La2Zr4Ti2N9 [C2/m] by PBEsol -> net moment 0.0 μB/atom
hexagonal TaPd6Al [P63/mmc] by r2SCAN -> net moment 0.0 μB/atom
cubic lutetium sesquiselenide (Lu2Se3) [Ia-3] by r2SCAN -> bulk modulus 60 GPa
Ba2Sc4Os2SnGe [P4/nmm] by r2SCAN -> shear modulus 32 GPa, Young's modulus 80 GPa
trigonal AlSi2C2N(11-20) surface [P3m1] by r2SCAN -> surface energy 2.9 J/m2
X1-erbium oxyorthosilicate by HSE06 (remark: 4f levels left out) -> theoretical band gap 6.5 eV
orthorhombic ScMn2B4 [Immm] by r2SCAN -> density 5.11 g/cm³, energy above competing phases 62 meV/atom, cohesive energy 5.61 eV/atom, states at Fermi level 0.28 per eV per atom
GaVSi22O48 [C2] by r2SCAN -> theoretical band gap 2.1 eV
orthorhombic CuTi11O24 [Immm] by r²SCAN+U -> net moment 0.0 μB/atom
rhombohedral LuMo(PO4)3 [R3c] by HSE06 -> theoretical band gap 2.6 eV
trigonal LiHfSnP3 [P-3m1] by r²SCAN+rVV10 -> bulk modulus 51 GPa
MoRe2Al6 [C222] by r2SCAN -> spin polarisation of the current, negative for the minority spin 0.00 %, lowest plasma frequency of any direction 2.26 eV, highest plasma frequency of any direction 2.85 eV, resistivity times mean free path 26.6 10⁻¹⁶ Ω m², resistivity times mean free path, along the best axis 21.6 10⁻¹⁶ Ω m², resistivity times mean free path, along the worst axis 31.9 10⁻¹⁶ Ω m²
orthorhombic ordered Ba0.75Sr0.25Ag2SiS4 [F222] by DD-RSH-CAM with spin-orbit coupling -> theoretical band gap 2.4 eV
orthorhombic Ti2NiPd5(110) surface [Cmcm], no spin by r2SCAN -> surface energy 2.0 J/m2
L12 VAl3 [Pm-3m] by r2SCAN -> volume 15 Å³/atom
Ca2YAu3 [Cmmm] by r2SCAN -> shear modulus 26 GPa, Young's modulus 68 GPa
monoclinic HfGe2MoTe3O2F16 [C2] by r²SCAN+rVV10 -> density 4.93 g/cm³, energy above competing phases 34 meV/atom, cohesive energy 4.48 eV/atom
delafossite YCuO2 [R-3m] by r2SCAN -> shear modulus 36 GPa, Young's modulus 100 GPa
κ-Co3AlC(111) surface [Pm-3m] by r2SCAN -> work function 5.0 eV
alpha-Bi2O3 [P21/c] by the study of doping limits (r²SCAN, against HSE06's band edges) -> p-type doping limit above the valence-band top 0.87 eV, n-type doping limit below the conduction-band bottom 0.72 eV
tetragonal GeSi2P4 [I4/m] by r2SCAN -> net moment 0.0 μB/atom
tetragonal Pb2HfO4 [I4/mmm] by r2SCAN -> density 9.41 g/cm³, energy above competing phases 114 meV/atom, cohesive energy 5.57 eV/atom
trigonal Ba3Lu2WO9 [P-3m1] by r2SCAN -> volume 15 Å³/atom
tetragonal RaNiC2 [P4/nmm] by r2SCAN -> energy of formation -0.1 eV/atom